Simulation summary

According to r²SCAN, an In atom (with a share of the trapped electrons; neighbours O at 2.18, 2.18, 2.28 and 2.34 Å; nearest metal In at 3.16 Å; 2.04 Å from the defect) at an O vacancy (charge 0; the missing O was bonded to 3 In and 1 Zn; nearest metals In at 2.0 Å, Zn at 2.4 Å, In at 2.5 Å, In at 2.5 Å and In at 3.0 Å) in amorphous In-Ga-Zn oxide (In:Ga:Zn = 1:3:6) (remark: a learned potential made the glass; it may ionize in a larger cell) has a gain ΔN_s in sphere-integrated s-state occupation, referenced to the same atom in the defect-free system of 0.18.
At the detailed balance with unit sticking on optB88-vdW//rev-vdW-DF2 level, AlH2(hfac) adsorbed on Al/Cu-terminated η2-CuAl(001) (axes b < c < a) (hfac: hexafluoroacetylacetonate) (remark: the same calculation in rev-vdW-DF2 missed its lab check on binding energies) shows a log10(k_des/s⁻¹) at 200 °C of -18.6, a log10(k_des/s⁻¹) at 300 °C of -11.9 and a log10(k_des/s⁻¹) at 400 °C of -7.3.
At the binary-encounter-Bethe (BEB) theory on Hartree-Fock orbitals with an ωB97M-V threshold level, gaseous MgFCl (name: chlorofluoromagnesium) (remark: this method missed its lab check) shows a peak total electron-impact ionisation cross-section of 6.44 Å².
According to r²SCAN, an O atom (neighbours Zn at 1.86 Å (which has 3 O), Ga at 1.87 Å (4 O), Ga at 1.89 Å (4 O); 3.33 Å from the defect) at an O vacancy (charge +2; the missing O was bonded to 2 In and 1 Ga; nearest metals In at 2.3 Å, In at 2.3 Å, Ga at 3.2 Å, Ga at 3.3 Å and Ga at 3.3 Å) in amorphous phase of In-Ga-Zn-O with 1:1:2 cation stoichiometry (remark: not checked against measurements; a learned potential made the glass; includes a lasting rearrangement of the glass; without the cell's charged background, about 0.2 eV higher per unit of positive charge; with the core hole its sign may differ) has an initial-state ΔBE(O 1s) vs. the O mean in the defect-free film of 0.74 eV and a defect-induced initial-state shift in the O 1s binding energy of the same atom of 0.85 eV.
According to r²SCAN, silicon at an interstitial site (Si(i)) in Ga1 In1 O4 Zn1 (R3m) (ordered cell, defect charge +4) (remark: rough, as an atom is too loosely held to be harmonic; its structure depends on the supercell's size) has a minimum principal value of the onsite force-constant tensor Φ_ii of the silicon atom of 34.5 eV/Å², an intermediate principal value of the onsite force-constant tensor Φ_ii of the silicon atom of 40.3 eV/Å² and a maximum principal value of the onsite force-constant tensor Φ_ii of the silicon atom of 41.8 eV/Å².
According to r²SCAN, an O atom (bonded to 2 Si at 1.62 Å with an angle of 126°; 3.4 Å from the defect's centre; 4.2 Å into the amorphous SiO2 from the electrode's outer plane) at interstitial F (1.7 Å into the amorphous SiO2 from the electrode's outer plane) in a stack of amorphous SiO2 layer between (110)-oriented molybdenum electrodes with an additional 1.8 oxygen atoms per square nanometre (remark: one small model of the interface; the stack has a lower, rebuilt form) has a Bader partial charge q of oxygen (ground state) of -1.68 e and an electron gain Δn at the core-hole site (bands within ~1 eV of E_F) of 0.00.
According to HSE06, the complex formed by a sodium-for-magnesium substitution and a vacant magnesium site (Na(Mg)–Va(Mg)) in periclase (MgO) (charge -1, spin 1, about C2v symmetry, nucleus: Mg with 6 O at 2.02 to 2.17 Å, 2.17 Å from the atom with the most spin, mean of 2 alike) (remark: the isotropic part lacks core polarization) has a smallest-magnitude principal value of the ²⁵Mg hyperfine tensor of 1.40 MHz, a principal value of A(²⁵Mg) with the second-largest magnitude of 2.86 MHz and a largest-magnitude principal value of the ²⁵Mg hyperfine tensor of 2.87 MHz.
At the r2SCAN+rVV10//rev-vdW-DF2 level, the reaction Ti(CH3)(NH2)Cp2* → Ti(CH3)Cp2* + NH2* on N/Ti-terminated TiN(100) (remark: this method puts whole depositions too far uphill) shows an energy change of the surface reaction, each species adsorbed on its own of -0.11 eV.
According to transition-state theory on r2SCAN+rVV10, a lone Sn ad-atom on Cu(110) (remark: this method missed its lab check on barriers) has a k_hop per path along the easiest direction (T = 25 °C) of 6.2e+07 s⁻¹, a k_hop per path along the easiest direction (T = 100 °C) of 4.8e+08 s⁻¹, a k_hop per path along the easiest direction (T = 250 °C) of 5e+09 s⁻¹ and a k_hop per path along the easiest direction (T = 400 °C) of 1.8e+10 s⁻¹.
At the DD-RSH-CAM level, chromium at an interstitial site (Cr(i)) in Mg1 Se4 Zn3 (P-43m) (alloy with ordered site occupancies) (remark: a lower state may be missing; this method missed its lab check on levels) shows a no-phonon line energy for electron trapping by the defect in charge state +2 of 1.88 eV, a lattice reorganization energy λ (e⁻ capture, initial q = +2) of 0.50 eV, an emission peak energy for radiative electron capture in charge state +2 of 1.38 eV and a photoluminescence linewidth at room temperature for recombination of a conduction-band electron with the defect in charge state +2 of 0.39 eV.
According to HSE06 (partly with r2SCAN force constants) + T-matrix and Boltzmann transport, La on In's site in bixbyite In2O3 (Ia-3) (C2-symmetric In site, charge +2, no free-carrier scattering, 1e20 defects/cm³) (remark: the same calculation in r2SCAN missed its lab check on dopants that give free carriers; the defect's scattering is probably a little low) has a decrease in the lattice contribution to the thermal conductivity at room temperature of 34 % and an additional thermal resistivity at room temperature of 40 m K/kW.
At the r2SCAN+rVV10 level, a gain peak (mostly the symmetric N-C stretch of CH3 bonded to N) in the infrared difference spectrum (after less before, reacting groups only, field normal to the surface, 20 cm-1 line width) of the step SiMe2(NMe2)2 → SiMe2(NMe2)* + NMe2* on α-Al2O3(0001) surface without adsorbates (slab model with a cell area of 1.4 nm²) (remark: not checked against measurements; other bonds also changed, which the equation doesn't show; the product may have lower forms) shows an IR intensity gain per cell, expressed as a single line of equal peak height of 51 km/mol.
At the ωB97M-V/SMD//B3LYP-D4 level, H3PO4-induced splitting of Sc(OH)F(H2O)-OSc(OH)2(H2O) (Sc2O3 model cluster) at its Sc–O bond under aqueous conditions (3 additional explicit H₂O, etchant at 1 mol L⁻¹, path starting with binding of the new group at the metal center) (remark: this method missed its lab check; includes the metal's uptake of water; the metal may hold too few waters; forms with a further bridge, which can be much lower, were left out) shows a relative Gibbs energy of the post-reaction complex (25 °C, separated reactants as zero) of -119.6 kJ/mol.
According to harmonic transition-state theory on rev-vdW-DF2, the reaction Co(acac)3* → Co(acac)2* + acac* on Co/Si-terminated CoSi(100) precovered with 2.6 CH3 per nm² (1.56 nm² cell, acac: acetylacetonate) (remark: this method missed its lab check on clean surfaces' barriers; the surface itself rearranges; DFT didn't follow the whole path; an earlier saddle may be higher; may be too fast, as any rise to the separated fragments isn't counted) has a log10 of the forward rate constant in s⁻¹ at 200 °C of 0.7, a log10 of the forward rate constant in s⁻¹ at 300 °C of 2.7 and a log10 of the forward rate constant in s⁻¹ at 400 °C of 4.1.
According to r2SCAN+rVV10, the reaction Si-O + CH3OH → Si-OCH3 + H-O of one molecule with one Si-O bond in OSG (SiCOH) with a Si-CH2-Si to Si-O-Si ratio of 1:3 (Si32C16O48H32 cell) (pre-reaction complex at one representative 1.62 Å Si–O bond, attacked Si coordinated by 3 O and 1 C, leaving O by 2 Si, Si–O–Si angle 133°) (remark: the glass is a bond-switching model) has a Si–O distance (attacked atom to leaving atom) of 1.62 Å, an internuclear distance r between the attacked silicon and the oxygen of the attacking molecule of 5.74 Å, a distance between the O of the molecule and the transferred H of 0.97 Å and a r(leaving O···transferred H) of 5.26 Å.
At the ωB97X-D3(BJ) level, the transition state of the gas-phase protolysis Ni(Me-amd)2 + HI → Ni(Me-amd)I + HMe-amd (singlet path, step 2 of 2; HMe-amd: N,N'-dimethylacetamidine, Me-amd: N,N'-dimethylacetamidinate) (remark: spin-contaminated) shows a d(H–N) for the bond formed by the reaction of 1.03 Å and a H-N Mayer bond order (bond formed by the reaction) of 0.86.